Calculations on Zr₄TiFe₅ (space group P4/mmm, #123) with r2SCAN meta-GGA yield a CIE 1976 lightness of 76, a CIE a* of -1, a color parameter b* of 0.00 and a colour coordinate C* (CIELAB) of 1.

Calculations on EuZn₁₁ (space group I4₁/amd, #141) with r2SCAN meta-GGA yield an average volume per atom of 15.6 Å³/atom.

With r2SCAN+rVV10, we obtain for Ba4GaBi4 (space group P42/nmc) a resistivity–mean free path product along the worst axis of 52.5 ×10⁻¹⁶ Ω m².

Calculations on Hf₅NbC₅ (space group C2/m, #12) with r2SCAN meta-GGA yield a CIE 1976 lightness of 74, a CIE a* of 2, a color parameter b* of 5 and a colour coordinate C* (CIELAB) of 5.

With HSE06 hybrid DFT, we obtain for C₁₂H₁₂FeN₁₀O₂ (space group P2₁/c, #14) a calculated bandgap of 2.94 eV.

With r2SCAN meta-GGA, we obtain for CrCo₄Ni (space group P4/mmm, #123) a d_NN(Co–Co) of 2.45 Å, a d_NN(Cr–Cr) of 2.46 Å and a d_NN(Ni–Ni) of 2.46 Å.

Calculations on La₂NiAl₆Si₄ (space group R-3m, #166) with r2SCAN meta-GGA yield a real part of the dielectric function at 633 nm of 4.8 and an ε_2 at 633 nm of 19.

Experimentally, MgTiO3 (hexagonal, R-3) has a density of 3.85 g/cm³ (298 K). With r2SCAN meta-GGA, we obtain for MgTiO₃ perovskite (space group Pnma, #62) an E_hull of 81 meV per atom, a cohesive energy of 6.14 eV per atom and a calculated density of 4.06 g/cm^3.

With r2SCAN meta-GGA, we obtain for MgCuGa₂ (space group Cmcm, #63) a ratio of absorption cross-section to particle volume for a small sphere suspended in water at wavelengths of 400 to 700 nm of 7.8 μm²/μm³ and a ratio of absorption cross-section to particle volume for a small sphere suspended in water at wavelengths of 700 to 1350 nm of 4.0 μm²/μm³.

Calculations on LaY₂As₃ (space group P-3m1, #164) with r2SCAN+rVV10 yield a mean Bader basin volume V_Bader of La of 22.2 Å3, a mean Bader basin volume V_Bader of Y of 15.8 Å3 and a mean Bader basin volume V_Bader of As of 34.2 Å3.

Calculations on Ag₂MgP₂S₆ (space group C2/c, #15) with r2SCAN+rVV10 yield an E_hull of 0.0 meV per atom, a cohesive energy of 3.63 eV per atom and a calculated density of 3.60 g/cm^3.

Calculations on β-Gd₂B₄O₉ with r2SCAN meta-GGA yield an elastic tensor component C11 of 301 GPa, an elastic tensor component C12 of 85.6 GPa, an elastic tensor component C13 of 106 GPa, an elastic tensor component C22 of 263 GPa, an elastic tensor component C23 of 116 GPa and an elastic tensor component C33 of 295 GPa.

Calculations on CaTiTeO₆ (space group P312, #149) with HSE06 hybrid DFT yield a calculated smallest direct band-gap energy E_g,dir of 4.59 eV, a calculated band gap in the presence of spin-orbit coupling of 4.30 eV and a calculated minimum direct band gap with spin-orbit coupling of 4.58 eV.

With r2SCAN meta-GGA, we obtain for La4Ga6O15 (space group Ima2) an elastic tensor component C44 of 66.3 GPa, an elastic tensor component C55 of 36.7 GPa and an elastic tensor component C66 of 38.1 GPa.

Calculations on MnTaVO₆ (space group P-31c, #163) with r2SCAN+U shifted to the HSE06 gap yield a refractive index extrapolated to infinite wavelength of 2.63, a high-frequency relative permittivity of 6.92, a refractive index at a wavelength of 589 nm of 3.57, an optical birefringence (λ → ∞) of 0.171, a double refraction for 589 nm light of 0.104 and a lowest photon energy with direct absorption coefficient α_dir ≥ 1 μm⁻¹ of 2.08 eV.

Calculations on the 119Sn Mössbauer effect in Cs₃Ce₂SnS₆ (space group C2/m, #12) with r2SCAN+rVV10 yield a chemical isomer shift of tin relative to SnO₂ or CaSnO₃ of 3.96 mm/s, a tin quadrupole splitting Δ of 0.05 mm/s, an electric field gradient V_zz at Sn of -0.63 ×10²¹ V/m² and an EFG asymmetry parameter η at the Sn site of 0.24.

With r2SCAN meta-GGA, we obtain for YAuGa6 (space group P4/mmm) a Drude plasma energy ħΩ_p of 4.56 eV, a v_F,rms of 9.11 ×10⁵ m/s, a ρλ of 22.9 ×10⁻¹⁶ Ω m², an ω_p,min of 3.40 eV, a Drude plasma energy (maximum over directions) of 5.04 eV and a figure of merit ρλ along the optimal transport axis of 19.0 ×10⁻¹⁶ Ω m².

Calculations on SrLaCuSe₃ (space group Pnma, #62) with r2SCAN+rVV10 shifted to the HSE06 gap yield a calculated blueshift of the absorption onset from the bandgap of 0.49 eV, a lowest photon energy with direct absorption coefficient α_dir ≥ 10 μm⁻¹ of 3.30 eV, a direct absorption coefficient at 589 nm of 0.095 per μm and a η_max of an ideal 0.5 μm thick solar cell (direct transitions only) of 12.5 %.

With r2SCAN meta-GGA, we obtain for AuRh(SO₄)₂ (space group C2/m, #12) an E_hull of 67 meV per atom, a cohesive energy of 4.14 eV per atom, a calculated density of 4.89 g/cm^3 and a spin-orbit-corrected formation energy per atom of -1.006 eV per atom.

With r2SCAN meta-GGA, we obtain for CrTi₃(PO₄)₆ (space group R3, #146) a per-atom electron population of the occupied Cr(3d) states of 4.0, a chromium 3d band centre (filled states only, valence band top at zero) of -4.55 eV, a per-atom electron population of the occupied Ti(3d) states of 1.9, a titanium 3d band centre (filled states only, valence band top at zero) of -3.91 eV, a per-atom electron population of the occupied P(3p) states of 1.0 and a phosphorus 3p band centre (filled states only, valence band top at zero) of -5.13 eV.

With r2SCAN meta-GGA, we obtain for Y4HfPd15 (space group P4/mmm) a per-atom electron population of the occupied Y(4d) states of 2.0, a centroid of the occupied Y 4d PDOS (E_F = 0) of -2.79 eV, a per-atom electron population of the occupied Hf(5d) states of 2.7, a centroid of the occupied Hf 5d PDOS (E_F = 0) of -3.19 eV, a per-atom electron population of the occupied Pd(4d) states of 9.3 and a centroid of the occupied Pd 4d PDOS (E_F = 0) of -2.70 eV.

Calculations on B2 YbIn with r2SCAN meta-GGA yield an ε_2 at 3 eV excluding the intraband (Drude) term of 11 and an ε_2 at 5 eV excluding the intraband (Drude) term of 3.0.

Calculations on CsBi₃S₅ (space group Pnma, #62) with r2SCAN+rVV10 shifted to the HSE06 gap yield a refractive index at 589 nm for light polarized along a of 3.52, an index of refraction for b-polarized light (589 nm) of 3.63 and a refractive index for 589 nm light polarised parallel to the c-axis of 3.54.

With r2SCAN+rVV10, we obtain for C₁₆H₂₁NO₂ (space group P2₁, #4) an E_hull of 131 meV per atom, a cohesive energy of 4.75 eV per atom and a calculated density of 1.29 g/cm^3.